First-principles data

Formula, Space group, lab value, Functional, ΔE_f [eV atom⁻¹]
triclinic MnWBr₄, P1, -, r2SCAN+U+rVV10, -0.7
Ba2MnBi2, Ibam, -, r2SCAN, -0.9
NaFe2F5, P21/m, -, PBE, -2.1
triclinic LiMnF₃, P1, -, r2SCAN, -3.0
monoclinic CrP₂O₇, P2₁, -, r2SCAN, -2.3
tetragonal La₂NiO₄, I4/mmm, -, r2SCAN+U, -3.0
monoclinic Rb₂FeO(PO₄), Cc, -, r2SCAN+U, -2.3
Mg5S3Cl4, C2/m, -, r2SCAN, -1.9
BaF2, P42/mnm, "BaF2 (α): formation enthalpy -1208.8 kJ/mol, or -4.1761 eV/atom (single crystal, 298.15 K, solution calorimetry)", r2SCAN, -4.0
triclinic CuV₂O₆, P1̄, -, r2SCAN+U, -2.0
cubic Sc₃SnB, Pm3̄m, -, PBE, -0.6
orthorhombic TlCuAu₄S₃, Ibam, -, r2SCAN+rVV10, -0.1
monoclinic GaAsTe, P2₁, -, rev-vdW-DF2, -0.2
TaSiCl8, Pm, -, r2SCAN+rVV10, -1.6
monoclinic Ac₄Te₅S, P2₁/m, -, r2SCAN+rVV10, -2.0
tetragonal Cu₂CoGeS₄, I4̄2m, -, PBE, -0.3
rhombohedral KNaCl₂, R3̄m, -, r2SCAN+rVV10, -2.2
tetragonal NaTlO₂, I4₁/amd, -, r2SCAN, -1.2
orthorhombic TiTaCo, Fddd, -, PBE, -0.2
monoclinic RuReO₄, C2/m, -, r2SCAN, -1.4
rhombohedral Cs₃Mo₂Cl₉, R3m, -, PBE, -1.5
triclinic Na₃Cr₄O₁₂, P1, -, r2SCAN+U, -1.9
orthorhombic RbInH₂, Cmcm, -, r2SCANh, -0.3
rhombohedral Tl₃SeF, R3c, -, vdW-DF-cx, -0.8
orthorhombic RhO(OH), Pmn2₁, -, r2SCAN, -1.0
rhombohedral K₄Y₃U₂S₁₀, R3̄m, -, r2SCAN, -2.0
A15 Nb₃Ga, -, -, r2SCAN, -0.2
hexagonal AlF₃, P6₃22, AlF3 (R-3c): formation enthalpy -1504 kJ/mol (298 K), r2SCAN, -3.8
hexagonal NaSrAs, P6̄2m, -, HSEsol, -1.0
tetragonal Ti₂Re, I4/mmm, -, r2SCAN, -0.3
tetragonal Sc₂In₃, P4/m, -, r2SCAN, -0.5
orthorhombic Bi₂Te₃, Fddd, "Bi2Te3 (rhombohedral, R-3m): formation enthalpy -18.7 kcal/mol (298 K)", PBE, -0.1